reactant complex of the gas-phase protolysis WH2Cp2 + CH3C(O)OH → WH(CH3C(O)O)Cp2 + H2, singlet state by ωB97M-V//ωB97X-D3(BJ) (remark: not checked against measurements) -> relative enthalpy ΔH at 298 K (isolated reactants taken as zero) -39.1 kJ/mol
Nb in Im-3m, Ag migration by the vacancy mechanism, on Nb's site, paired with a vacancy of Nb by r²SCAN (remark: not checked against measurements) -> activation energy for migration in three dimensions 0.93 eV, highest transition-state energy among the impurity hops, referenced to the ground-state impurity–vacancy complex 0.93 eV, impurity–vacancy binding energy (positive if attractive) 0.22 eV
gas-phase dissociative electron attachment e⁻ + CoCp(OH2) → Co(OH2)⁻ (as loosely held pieces) + Cp by CCSD(T)//ωB97X-D3(BJ) (remark: not checked against measurements; some of this molecule's thresholds have a large triples correction) -> 0 K thermochemical threshold energy 2.92 eV
amorphous InGaZnO_x (In/Ga/Zn molar ratio 1/4/1), Ga atom (bonded to 4 O; 3.47 Å from the defect) at an O vacancy (charge +2; the missing O was bonded to 2 Ga and 1 Zn; nearest metals Ga at 1.6 Å, Ga at 2.4 Å, Zn at 2.7 Å, Ga at 3.0 Å and Ga at 3.5 Å) by LAK on r²SCAN geometries (remark: such values missed their lab check; a learned potential made the glass; includes a lasting rearrangement of the glass) -> NQCC C_Q for Ga-71 -15.6 MHz
(CH3)2NNH2* to N(CH3)2* + NH2* conversion on an acac-precovered Mo(110) surface (2.3 acac per nm²), 1.75 nm² cell, acac: acetylacetonate by harmonic transition-state theory on r²SCAN+rVV10//rev-vdW-DF2 (remark: the same calculation in rev-vdW-DF2 missed its lab check on clean surfaces' barriers; the layer has a lower arrangement that the search missed; may be too fast, as any rise to the separated fragments isn't counted) -> log10 of the rate constant of the forward reaction in s⁻¹ at 200 °C 8.7, log10 of the rate constant of the forward reaction in s⁻¹ at 300 °C 9.5, log10 of the rate constant of the forward reaction in s⁻¹ at 400 °C 10.1
a single Zr adatom at an A step (with a square microfacet) of Ru(0001) by transition-state theory on PBEsol (remark: the same calculation in r2SCAN+rVV10 missed its lab check on barriers) -> single-path hop rate of a step-attached adatom along the step foot at 25 °C 690 s⁻¹, single-path hop rate of a step-attached adatom along the step foot at 100 °C 59000 s⁻¹, single-path hop rate of a step-attached adatom along the step foot at 250 °C 9.4e+06 s⁻¹, single-path hop rate of a step-attached adatom along the step foot at 400 °C 1.6e+08 s⁻¹
amorphous In-Zn oxide (In:Zn = 1:3), O atom (bonded to 2 In and 2 Zn; 3.13 Å from the defect) (the higher in coupling of 2 such) at an O vacancy holding one H (charge +1; as H on metal; the missing O was bonded to 1 In and 3 Zn; nearest metals Zn at 1.8 Å, Zn at 2.0 Å, In at 2.4 Å, Zn at 2.5 Å and Zn at 3.0 Å) by LAK on r²SCAN geometries (remark: such values missed their lab check; a learned potential made the glass) -> ¹⁷O quadrupolar coupling constant C_Q 1.41 MHz
α-cristobalite SiO2(101) with 4.9 single silanols per nm², I atom (bonded to Al; accepting an H bond from O; one of 3 alike) of intact adsorbed AlI3, coverage 0.61 per nm² by PBEsol ΔSCF on r²SCAN+rVV10 geometries (remark: its lab check passed, but had no case like this) -> BE(I 3d5/2) relative to E_vac of the surface prior to adsorption (single-line experimental calibration) 625.66 eV
4H-silicon carbide, N-for-C substitution complexed with an O-for-C substitution, C h site and C k site, spin polarization 1 μB at q=0, 0 μB at q=-1, metastable atomic arrangement at q=0 by DD-r²SCAN (remark: one charge is never the lowest (negative U); it has rearranged away from the named sites; from an extrapolated curve; such values missed their lab check) -> E_rel (q = -1, from the q = 0 geometry) 1.02 eV
SiH2I2* → SiHI2* + H* on Ru/Si-terminated RuSi(110) (CsCl-type) with 5.1 I per nm² already adsorbed, simulation cell of 0.97 nm² in the surface plane by harmonic transition-state theory on optB88-vdW//rev-vdW-DF2 (remark: the same calculation in rev-vdW-DF2 missed its lab check on clean surfaces' barriers; the layer rearranges into a higher form than its reference, and a lower one may exist) -> log₁₀(k_−1/s⁻¹), reverse step, per site with θ = 1 for each reacting adsorbate, T = 300 °C 7.4
beta-gallium oxide in No. 12, Al-for-Ga substitution complexed with a Fe-for-Ga substitution, charge +1, spin 2, on the Ga site with 6 O at a mean 2.00 Å and the Ga site with 6 O at a mean 2.00 Å, about C1 symmetry, nucleus: Al with 6 O at 1.87 to 1.99 Å, part of the defect, 3.07 Å from the atom with the most spin by HSE (remark: the ground state is unsure; the isotropic part lacks core polarization) -> a_iso(²⁷Al) 1.63 MHz, ²⁷Al anisotropic hyperfine constant b (A∥ = a + 2b) 0.77 MHz
CdMg3Te4 in No. 215, Mo-for-Mg substitution, ordered phase of the alloy by DD-RSH-CAM -> dNN(Mo–Te) at q = -1 2.87 Å, molybdenum displacement from the lattice site in the -1 charge state 0.01 Å